Calculated properties

* monoclinic Zr2RhNi6 (001) surface (No. 12), film thickness 6.0 Å: DFT (LDA) density of states within about 0.2 eV of the Fermi energy 1.661 states/eV per atom
* rhombohedral Au3Sn3Bi (0001) surface (No. 148), film thickness 12.1 Å: TM density of states within about 0.2 eV of the Fermi energy 0.555 states/eV per atom
* Pt4Ni3Sn (I4/mmm): DFT-r2SCAN density of states within about 0.2 eV of the Fermi energy 0.843 states/eV per atom, spin polarization near the Fermi level -57.81 %, largest local spin magnetic moment μ_spin 0.959 μ_B
* super-Cmcm InSb (110) surface, film thickness 13.0 Å: DFT-HSE06 (remark: doubtful) density of states within about 0.2 eV of the Fermi energy 0.347 states/eV per atom
* rhombohedral Pd3AuBi6Sb2 (0001) surface (No. 148), film thickness 11.9 Å: MS-B86bl density of states within about 0.2 eV of the Fermi energy 0.558 states/eV per atom
* Nb, (111) film, thickness of about 11 Å, with substitution of the outermost Nb by W: TASK density of states within about 0.2 eV of the Fermi energy 1.070 states/eV per atom
* triclinic BiTeSe4 (No. 2), sheet, 3 layers thick: DFT (LDA) density of states within about 0.2 eV of the Fermi energy 0.584 states/eV per atom
* tetragonal TaCu2Al (110) surface (No. 123), film thickness 8.1 Å: r²SCAN+SOC (remark: doubtful) density of states within about 0.2 eV of the Fermi energy 0.519 states/eV per atom
* tetragonal Ti3PdNi2 (101) surface (No. 123), film thickness 10.8 Å: r²SCAN+rVV10 density of states within about 0.2 eV of the Fermi energy 1.040 states/eV per atom
* orthorhombic Ru5Pt2 (010) surface (No. 71), film thickness 7.6 Å: vdW-DF density of states within about 0.2 eV of the Fermi energy 1.273 states/eV per atom
* tetragonal HfNi2Si2 (100) surface (No. 129), film thickness 5.5 Å: DFT-r2SCAN density of states within about 0.2 eV of the Fermi energy 0.606 states/eV per atom
* tetragonal NbAuAl (110) surface (No. 107), film thickness 8.4 Å: DFT (LDA) density of states within about 0.2 eV of the Fermi energy 0.575 states/eV per atom
* tetragonal LaCoGeN (100) surface (No. 129), film thickness 3.8 Å: PBEsol+SOC density of states within about 0.2 eV of the Fermi energy 0.622 states/eV per atom, largest local spin magnetic moment μ_spin 0.922 μ_B, maximum magnitude of the site-projected orbital moment 0.109 μ_B
* Ta4Nb5 (I4/mmm), (100) surface, 9.8 Å film: DFT-HSE06 density of states within about 0.2 eV of the Fermi energy 0.632 states/eV per atom
* rhombohedral Ta3Mo4 (0001) surface (No. 166), film thickness 6.5 Å: DFT-HSE06 density of states within about 0.2 eV of the Fermi energy 0.892 states/eV per atom
* rhombohedral BaSr2Mg2In2 (11-20) surface (No. 166), film thickness 10.4 Å: r²SCAN+SOC density of states within about 0.2 eV of the Fermi energy 0.590 states/eV per atom
* tetragonal La2AgSn2 (100) surface (No. 127), film thickness 11.4 Å: DFT-r2SCAN density of states within about 0.2 eV of the Fermi energy 0.670 states/eV per atom
* monoclinic RbO2 (No. 15): DFT-HSE06 density of states within about 0.2 eV of the Fermi energy 0.467 states/eV per atom
* tetragonal RhAl8 (100) surface (No. 139), film thickness 16.8 Å: DFT-HSE06 density of states within about 0.2 eV of the Fermi energy 0.389 states/eV per atom
* tetragonal Ag3Cu2 (110) surface (No. 139), film thickness 7.9 Å: HSE12s density of states within about 0.2 eV of the Fermi energy 0.220 states/eV per atom
* orthorhombic NbNiAs (001) surface (No. 62), film thickness 7.2 Å: DFT-HSE06 density of states within about 0.2 eV of the Fermi energy 0.354 states/eV per atom
* tetragonal MgSc2Au2 (No. 127): BLYP density of states within about 0.2 eV of the Fermi energy 0.847 states/eV per atom
* tetragonal RuPtNi2Al2 (110) surface (No. 99), film thickness 5.9 Å: DFT-HSE06 density of states within about 0.2 eV of the Fermi energy 0.641 states/eV per atom
* CaAl4 (I4/mmm), (100) surface, 4.3 Å film: r²SCAN+D4 (remark: doubtful) density of states within about 0.2 eV of the Fermi energy 0.511 states/eV per atom
* YSc2Te4, (001) film, ≈13-Å-thick layer with the outermost Te substituted by S, indices in the ordered crystal's lattice basis: DFT-r2SCAN density of states within about 0.2 eV of the Fermi energy 0.585 states/eV per atom
* orthorhombic Ir5Rh4 (001) surface (No. 71), film thickness 11.4 Å: r²SCAN+SOC density of states within about 0.2 eV of the Fermi energy 1.132 states/eV per atom
* monoclinic Zr2VS4Te2 (No. 8): HSE06+D3(BJ) density of states within about 0.2 eV of the Fermi energy 0.196 states/eV per atom, spin polarization near the Fermi level 30.46 %, largest local spin magnetic moment μ_spin 1.722 μ_B
* tetragonal MnFe3 (100) surface (No. 139), film thickness 5.1 Å: DFT-r2SCAN density of states within about 0.2 eV of the Fermi energy 0.911 states/eV per atom, spin polarization near the Fermi level -66.74 %, largest local spin magnetic moment μ_spin 3.865 μ_B
* monoclinic MnFe2Ni3 (No. 12): DFT-PBEsol (remark: doubtful) density of states within about 0.2 eV of the Fermi energy 1.292 states/eV per atom, spin polarization near the Fermi level -31.93 %, largest local spin magnetic moment μ_spin 2.271 μ_B
* ZrTiAg, (101) film, about 10 Å thick, with Au for the outermost Ag: DFT-PBEsol density of states within about 0.2 eV of the Fermi energy 1.222 states/eV per atom, spin polarization near the Fermi level 4.31 %, largest local spin magnetic moment μ_spin 0.603 μ_B
* orthorhombic Ta3Mo (010) surface (No. 71), film thickness 4.6 Å: DFT-r2SCAN density of states within about 0.2 eV of the Fermi energy 1.207 states/eV per atom
* hexagonal Sr2LaAg6 (10-10) surface (No. 191), film thickness 7.1 Å: DFT-HSE06 (remark: doubtful) density of states within about 0.2 eV of the Fermi energy 0.476 states/eV per atom